Simulation summary

With PBE, we obtain for Sr2ZrTiO6 [I4/m] an energy difference ΔE with respect to the Pmm2 phase of -21.70 meV per atom.